amorphous gallium zinc oxide with an atomic Ga:Zn ratio of 2:1, O atom (bonded to 1 Ga and 2 Zn at 1.87 to 1.91 Å), sample 5, generated by quenching, no defect introduced | LAK on r2SCAN geometries (remark: such values missed their lab check; a learned potential made the glass) | quadrupole coupling C_Q of ¹⁷O 5.16 MHz
amorphous In-Ga oxide (In:Ga = 1:2), O atom (bonded to 3 In at 2.10 to 2.13 Å), defect-free, quenched sample 6 | LAK on r2SCAN geometries (remark: such values missed their lab check; a learned potential made the glass) | quadrupole coupling C_Q of ¹⁷O 4.14 MHz
amorphous gallium zinc oxide with an atomic Ga:Zn ratio of 1:1, O atom (bonded to 3 Ga; 3.54 Å from the defect) at an O vacancy (charge +2; the missing O was bonded to 2 Ga and 1 Zn; nearest metals Ga at 1.8 Å, Zn at 2.5 Å, Ga at 2.6 Å, Ga at 2.7 Å and Ga at 3.4 Å) | HSE06 on r2SCAN geometries (remark: such values missed their lab check; a learned potential made the glass; includes a lasting rearrangement of the glass) | quadrupole coupling C_Q of ¹⁷O 5.32 MHz
amorphous InGaZnO_x (In/Ga/Zn molar ratio 3/1/1), O atom (bonded to 2 In and 2 Zn; 2.88 Å from the defect) at an O vacancy holding two H (charge 0; as two H on metals; the missing O was bonded to 3 In and 1 Zn; nearest metals In at 2.1 Å, In at 2.1 Å, Zn at 2.3 Å, In at 2.5 Å and Zn at 2.9 Å) | LAK on r2SCAN geometries (remark: such values missed their lab check; a learned potential made the glass) | quadrupole coupling C_Q of ¹⁷O 2.66 MHz
amorphous indium zinc oxide with an atomic In:Zn ratio of 1:2, O atom (bonded to 1 In and 3 Zn; 2.83 Å from the defect) at interstitial H (charge -1; as a hydroxyl; nearest metals Zn at 2.2 Å, Zn at 2.2 Å, Zn at 2.6 Å, In at 2.7 Å and In at 2.9 Å) | LAK on r2SCAN geometries (remark: such values missed their lab check; a learned potential made the glass; it may ionize in a larger cell; metals trap two of the electrons, and in HSE06 such forms are almost never as stable as charge +1) | quadrupole coupling C_Q of ¹⁷O -0.81 MHz
amorphous indium gallium oxide with an atomic In:Ga ratio of 2:1, O atom (bonded to 3 In and 1 Ga; 3.00 Å from the defect) at an O vacancy holding two H (charge +2; as one H on metal and a hydroxyl; the missing O was bonded to 2 In and 1 Ga; nearest metals Ga at 1.9 Å, In at 2.2 Å, In at 2.2 Å, In at 3.4 Å and In at 3.7 Å) | LAK on r2SCAN geometries (remark: such values missed their lab check; a learned potential made the glass) | quadrupole coupling C_Q of ¹⁷O -3.04 MHz
amorphous In-Ga oxide (In:Ga = 1:5), O atom (bonded to 1 In and 2 Ga at 1.82 to 2.05 Å), defect-free, quenched sample 5 | LAK on r2SCAN geometries (remark: such values missed their lab check; a learned potential made the glass; the sign means little, as η is near 1) | quadrupole coupling C_Q of ¹⁷O -4.48 MHz
amorphous InGaZnO_x (In/Ga/Zn molar ratio 2/1/3), O atom (bonded to 3 In and 1 Ga; 3.48 Å from the defect) at an O vacancy (charge 0; the missing O was bonded to 2 In and 1 Zn; nearest metals In at 2.0 Å, Zn at 2.3 Å, In at 2.6 Å, Zn at 2.6 Å and In at 3.0 Å) | HSE06 on r2SCAN geometries (remark: such values missed their lab check; a learned potential made the glass; it may ionize in a larger cell) | quadrupole coupling C_Q of ¹⁷O 2.18 MHz
amorphous InGaZnO4 of low density (5.53 g/cm³), O atom (bonded to 2 In and 2 Zn; 3.34 Å from the defect) at an O vacancy with one H 4.3 Å away (charge +1; as H on metal; the missing O was bonded to 3 Ga and 1 Zn; the metals nearest to the vacant site are Ga at 2.1 Å, Zn at 2.2 Å, Ga at 2.4 Å, Ga at 2.5 Å and Ga at 3.1 Å) | HSE06 on r2SCAN geometries (remark: such values missed their lab check; a learned potential made the glass; the structure isn't a minimum in HSE06) | quadrupole coupling C_Q of ¹⁷O 2.61 MHz
amorphous InGaZnO_x (In/Ga/Zn molar ratio 1/4/1), O atom (bonded to 1 In, 1 Ga and 1 Zn; 3.44 Å from the defect) at an O vacancy (charge +2; the missing O was bonded to 1 In, 1 Ga and 1 Zn; nearest metals Zn at 2.2 Å, In at 2.4 Å, Ga at 2.7 Å, Ga at 3.2 Å and Ga at 3.8 Å) | r2SCAN (remark: such values missed their lab check; a learned potential made the glass) | quadrupole coupling C_Q of ¹⁷O 6.03 MHz | field-gradient asymmetry η 0.13
amorphous indium zinc oxide with an atomic In:Zn ratio of 1:1, O atom (bonded to 1 In and 2 Zn; 2.46 Å from the defect) at an O vacancy (charge 0; the missing O was bonded to 1 In and 3 Zn; nearest metals In at 1.5 Å, Zn at 1.9 Å, Zn at 2.2 Å, Zn at 2.9 Å and Zn at 3.3 Å) | HSE06 on r2SCAN geometries (remark: such values missed their lab check; a learned potential made the glass; the sign means little, as η is near 1) | quadrupole coupling C_Q of ¹⁷O -4.42 MHz
amorphous InGaZnO_x (In/Ga/Zn molar ratio 3/2/1), O atom (bonded to 2 Ga and 2 Zn; 2.93 Å from the defect) at interstitial H (charge -1; as H on metal; nearest metals Zn at 1.8 Å, In at 1.8 Å, In at 2.7 Å, Zn at 3.3 Å and Zn at 3.3 Å) | r2SCAN (remark: such values missed their lab check; a learned potential made the glass; usually not the lowest form at this charge) | quadrupole coupling C_Q of ¹⁷O 3.95 MHz | field-gradient asymmetry η 0.45
amorphous InGaZnO_x (In/Ga/Zn molar ratio 2/1/2), O atom (bonded to 2 In, 1 Ga and 1 Zn; 3.91 Å from the defect) at an O vacancy holding two H (charge 0; as two H on metals; the missing O was bonded to 2 In and 1 Zn; nearest metals Zn at 2.0 Å, In at 2.1 Å, Zn at 2.9 Å, In at 3.1 Å and Zn at 3.4 Å) | r2SCAN (remark: such values missed their lab check; a learned potential made the glass; includes a lasting rearrangement of the glass) | quadrupole coupling C_Q of ¹⁷O -1.73 MHz | field-gradient asymmetry η 0.69
amorphous In2O3, O atom (bonded to 4 In; 3.90 Å from the defect) at an O vacancy with one H 3.3 Å away (charge -1; as H on metal; the missing O was bonded to 3 In; the metals nearest to the vacant site are In at 1.4 Å, In at 1.9 Å, In at 2.3 Å, In at 3.1 Å and In at 3.8 Å) | LAK on r2SCAN geometries (remark: such values missed their lab check; a learned potential made the glass; metals trap two of the electrons, and in HSE06 such forms are almost never as stable as charge +1) | quadrupole coupling C_Q of ¹⁷O 2.39 MHz
amorphous InGaZnO_x (In/Ga/Zn molar ratio 1/3/2), O atom (bonded to 2 In and 2 Ga; 2.86 Å from the defect) at interstitial H (charge +1; as a hydroxyl; nearest metals Ga at 2.5 Å, Ga at 2.5 Å, Ga at 3.3 Å, Zn at 3.4 Å and Ga at 3.5 Å) | HSE06 on r2SCAN geometries (remark: such values missed their lab check; a learned potential made the glass) | quadrupole coupling C_Q of ¹⁷O -1.90 MHz
amorphous InGaZnO_x (In/Ga/Zn molar ratio 1/3/6), O atom (bonded to 2 Ga and 2 Zn; to 1 Ga and 2 Zn without the defect; 2.64 Å from the defect) at interstitial H (charge -1; as H on metal; nearest metals Zn at 1.6 Å, Zn at 1.8 Å, Ga at 2.5 Å, Zn at 3.1 Å and Zn at 3.3 Å) | LAK on r2SCAN geometries (remark: such values missed their lab check; a learned potential made the glass; usually not the lowest form at this charge) | quadrupole coupling C_Q of ¹⁷O -2.14 MHz
amorphous gallium zinc oxide with an atomic Ga:Zn ratio of 5:1, O atom (bonded to 2 Ga and 1 Zn; 3.58 Å from the defect) at interstitial H (charge -1; as H on metal; nearest metals Zn at 1.6 Å, Ga at 1.8 Å, Ga at 2.7 Å, Ga at 2.8 Å and Ga at 2.8 Å) | HSE06 on r2SCAN geometries (remark: such values missed their lab check; a learned potential made the glass; usually not the lowest form at this charge) | quadrupole coupling C_Q of ¹⁷O 5.94 MHz
amorphous In-Zn oxide (In:Zn = 1:5), O atom (of a hydroxyl; neighbours Zn at 1.98 Å (which has 4 O), Zn at 2.01 Å (4 O), Zn at 2.07 Å (4 O); H at 0.982 Å; 0.98 Å from the defect) at two interstitial H from a split H2 (charge 0; as one H on metal and a hydroxyl; the metals nearest to either H are Zn at 1.7 Å, Zn at 1.7 Å, Zn at 2.3 Å, Zn at 2.4 Å and Zn at 2.6 Å) | LAK on r2SCAN geometries (remark: such values missed their lab check; a learned potential made the glass) | quadrupole coupling C_Q of ¹⁷O -5.49 MHz | field-gradient asymmetry η 0.55
amorphous indium gallium oxide with an atomic In:Ga ratio of 3:1, O atom (neighbours In at 2.22 Å (which has 5 O), In at 2.22 Å (5 O), In at 2.23 Å (5 O), In at 2.25 Å (6 O); 2.55 Å from the defect) at an O vacancy holding one H (charge +1; as H on metal; the missing O was bonded to 4 In; nearest metals In at 2.0 Å, In at 2.2 Å, In at 2.4 Å, In at 2.6 Å and In at 3.3 Å) | LAK on r2SCAN geometries (remark: such values missed their lab check; a learned potential made the glass) | quadrupole coupling C_Q of ¹⁷O -1.96 MHz | field-gradient asymmetry η 0.59
amorphous Ga2O3, O atom (bonded to 3 Ga; 2.23 Å from the defect) at an O vacancy (charge +2; the missing O was bonded to 3 Ga; nearest metals Ga at 2.2 Å, Ga at 2.5 Å, Ga at 2.5 Å, Ga at 3.0 Å and Ga at 3.6 Å) | LAK on r2SCAN geometries (remark: such values missed their lab check; a learned potential made the glass) | quadrupole coupling C_Q of ¹⁷O 6.34 MHz
amorphous InGaZnO_x (In/Ga/Zn molar ratio 4/1/1), O atom (bonded to 1 In, 1 Ga and 2 Zn; 2.53 Å from the defect) at interstitial H (charge -1; as H on metal; nearest metals Ga at 1.6 Å, Zn at 1.8 Å, In at 2.5 Å, Zn at 2.7 Å and Ga at 3.1 Å) | HSE06 on r2SCAN geometries (remark: such values missed their lab check; a learned potential made the glass; usually not the lowest form at this charge; includes a lasting rearrangement of the glass) | quadrupole coupling C_Q of ¹⁷O -3.71 MHz
amorphous gallium zinc oxide with an atomic Ga:Zn ratio of 1:5, O atom (bonded to 4 Zn; 3.16 Å from the defect) at interstitial H (charge -1; as H on metal; nearest metals Zn at 1.6 Å, Zn at 1.7 Å, Zn at 2.4 Å, Zn at 2.4 Å and Zn at 3.0 Å) | LAK on r2SCAN geometries (remark: such values missed their lab check; a learned potential made the glass; usually not the lowest form at this charge) | quadrupole coupling C_Q of ¹⁷O 2.44 MHz
amorphous InGaZnO_x (In/Ga/Zn molar ratio 2/3/1), O atom (bonded to 2 In and 2 Ga; 3.19 Å from the defect) at interstitial H (charge -1; as a hydroxyl; nearest metals In at 2.3 Å, Ga at 2.5 Å, Ga at 2.6 Å, Ga at 2.7 Å and Zn at 3.0 Å) | LAK on r2SCAN geometries (remark: such values missed their lab check; a learned potential made the glass; metals trap two of the electrons, and in HSE06 such forms are almost never as stable as charge +1; includes a lasting rearrangement of the glass) | quadrupole coupling C_Q of ¹⁷O 2.71 MHz
amorphous In-Ga oxide (In:Ga = 1:1), O atom (bonded to 2 In and 1 Ga; 3.37 Å from the defect) at interstitial H (charge +1; as a hydroxyl; nearest metals Ga at 2.4 Å, Ga at 2.4 Å, In at 2.8 Å, In at 2.9 Å and Ga at 3.0 Å) | r2SCAN (remark: such values missed their lab check; a learned potential made the glass; includes a lasting rearrangement of the glass) | quadrupole coupling C_Q of ¹⁷O 4.25 MHz | field-gradient asymmetry η 0.08
amorphous gallium zinc oxide with an atomic Ga:Zn ratio of 1:2, O atom (bonded to 2 Ga and 1 Zn; 4.00 Å from the defect) at an O vacancy (charge 0; the missing O was bonded to 2 Ga and 1 Zn; nearest metals Zn at 1.5 Å, Ga at 1.9 Å, Ga at 2.4 Å, Ga at 2.9 Å and Zn at 3.2 Å) | HSE06 on r2SCAN geometries (remark: such values missed their lab check; a learned potential made the glass; includes a lasting rearrangement of the glass) | quadrupole coupling C_Q of ¹⁷O 5.30 MHz
amorphous InGaZnO_x (In/Ga/Zn molar ratio 1/2/1), O atom (bonded to 1 In, 1 Ga and 1 Zn; 2.41 Å from the defect) at an O vacancy with two H 2.2 and 4.7 Å away (charge +2; as one H on metal and a hydroxyl; the missing O was bonded to 2 In, 1 Ga and 1 Zn; the metals nearest to the vacant site are Zn at 2.0 Å, Ga at 2.1 Å, In at 2.5 Å, In at 2.9 Å and Ga at 3.2 Å) | LAK on r2SCAN geometries (remark: such values missed their lab check; a learned potential made the glass) | quadrupole coupling C_Q of ¹⁷O 5.22 MHz